Calculations on CdCr2TiO6 [R3] with PBEsol (remark: doubtful) yield an electron band mass of 3.38 m₀.

Calculations on Na2PtC6N6 [P-31m] (+1.5% biaxial strain parallel to (0001), zero out-of-plane strain) with SCAN yield an electron band mass of 3.44 m₀.

With PBEsol, we obtain for K6Fe2O5 [Cm] (remark: doubtful) an electron band mass of 1.84 m₀.

With r2SCAN+D3(BJ), we obtain for C6H4F4I2N2 [P-1] (remark: doubtful) an electron band mass of 4.62 m₀.

With r2SCAN+D3(BJ), we obtain for NaNbO3 [Pm-3m] (remark: doubtful) an electron band mass of 0.42 m₀.

With r2SCAN-L, we obtain for NaClF [I4/mmm] an electron band mass of 1.15 m₀.

With r²SCAN, we obtain for PbZn3S3Te [R3m] an electron band mass of 0.62 m₀.

Calculations on NaBaTiBiO6 [F-43m] with PBEsol yield an electron band mass of 0.35 m₀.

Calculations on GaAlP2 [C2/m] with PBEsol (remark: doubtful) yield an electron band mass of 0.24 m₀.

Calculations on Al6N5As [R3] (-1% biaxial strain in the (0001) plane) with TASK yield an electron band mass of 0.29 m₀.

With r²SCAN, we obtain for K2CaH4 [I4/mmm] an electron band mass of 0.94 m₀.

With v2-sregTM, we obtain for SiS2 [C2221] an electron band mass of 0.87 m₀.

Calculations on Zn2OCl2 [Fddd] with HSE06 yield an electron band mass of 0.32 m₀.

Calculations on K3In2Br5 [I4/mmm] (under biaxial strain of -2.4% in the (100) plane) with PBEsol yield an electron band mass of 0.31 m₀.

Calculations on CdCrSi4O10 [P4/ncc] with HISS yield an electron band mass of 0.55 m₀.

Calculations on C14H6Mn2O6 [P-1] (at 1.5 GPa) with HSE06+D3 yield an electron band mass of 5.47 m₀.

With r²SCAN, we obtain for LiVSe2 [R3m] (under biaxial strain of -0.75% in the (0001) plane) an electron band mass of 1.09 m₀.

With LDA, we obtain for GaAl3P2Sb2 [Amm2] an electron band mass of 0.11 m₀.

Measurements on unstrained SnO2 (P42/mnm) find an electron mass of 0.3 m_e (density-of-states). Calculations on cubic SnO2 [Pa-3] ([110], [001] shear strain component = +2.25%) with PBEsol yield an electron band mass of 0.13 m₀.

Calculations on TlNO2 [P3121] (under biaxial strain of +1.2% in the (0001) plane) with SG4 yield an electron band mass of 1.10 m₀.

With WC, we obtain for Ca2Lu2O5 [P4/mmm] an electron band mass of 0.37 m₀.

With rVV10, we obtain for C8H6CrO4 [P-1] (remark: doubtful) an electron band mass of 5.31 m₀.

Calculations on Sr4SeTe3 [Cmmm] (uniaxial strain ∥ [100]: +2.4%) with GLLB-SC (remark: doubtful) yield an electron band mass of 0.39 m₀.

With HSE06, we obtain for SrTa2O6 [P-31m] (+2.4% biaxial strain in the (10-10) plane, other dimensions held) (remark: doubtful) an electron band mass of 1.54 m₀.